Calculated properties

Compound  Space group  Case  Theory  Result
Bi3Sr5O  No. 140  -  r2SCAN  largest atomic moment 0.21 μB; magnetisation 0.00 T; lead of parallel spins over the best other order -7 meV per magnetic atom
Ga2Ru  No. 70  -  derived from AMSET without the carriers' screening of phonons (r²SCAN's bands fitted to HSE06's, with spin-orbit coupling), and from the phonons' Boltzmann equation (r²SCAN+rVV10)  peak figure of merit with holes at 600 K for the lattice scaled from 300 K 0.208
TaBa3As3O  No. 62  -  perturbation theory (r²SCAN)  electronic permittivity, as AMSET was given it 6.7
HgBeSe2  I-42d  -  r2SCAN  lattice thermal conductivity along a at 300 K by the Boltzmann equation in r2SCAN 1.55 W/(m K); lattice thermal conductivity along b at 300 K by the Boltzmann equation in r2SCAN 1.55 W/(m K); lattice thermal conductivity along c at 300 K by the Boltzmann equation in r2SCAN 1.41 W/(m K); free path beyond which half of the heat is carried at 300 K by the Boltzmann equation in r2SCAN 68.0 nm; mean lattice thermal conductivity with one isotope of each element at 300 K by the Boltzmann equation in r2SCAN 1.51 W/(m K); share of the heat-carrying phonons' scattering that is by four-phonon collisions at 300 K by the Boltzmann equation in r2SCAN 26.9 %
Ba2Au3Zn  Imm2  -  r²SCAN+rVV10  shear modulus 15 GPa; Young's modulus 40 GPa
Bi2OS2  No. 129  temperature: 300, carriers: electrons, doping: 19  phonons at Γ and the response to a field (r²SCAN+rVV10)  static permittivity, as AMSET was given it 135.9; polar phonon's effective energy 31 meV
Ti2Cu3  P4/nmm  -  r²SCAN+rVV10  density 7.10 g/cm³; energy above competing phases 2 meV/atom; cohesive energy 4.58 eV/atom; states at Fermi level 0.30 per eV per atom
rhombohedral Sb2Te3  -  -  optB86b-vdW  net magnetic moment 0.00 μB/atom
CaSnO3  I4/mcm  -  Meep, on r²SCAN with the gap of HSE06  efficiency of a flat lens's zone at 532 nm 22.5 %
AuPd4B(22-1)  No. 15  -  r2SCAN  surface energy 1.43 J/m2
TlSm2H2  No. 139  -  r2SCAN  formation energy -0.70 eV/atom
ZnRh4Sc3(0001)  No. 166  -  r2SCAN  work function 4.23 eV
Mo4Nb3Ti2(21-33)  No. 164  -  r²SCAN+rVV10  surface energy 3.07 J/m2
Pd3Ni8As4  No. 225  -  r2SCAN  bulk modulus 192 GPa
RhCa2Sr  No. 63  -  r2SCAN  volume 32.1 Å³/atom
Sn4SbTe3  No. 139  -  r²SCAN+rVV10  formation energy -0.19 eV/atom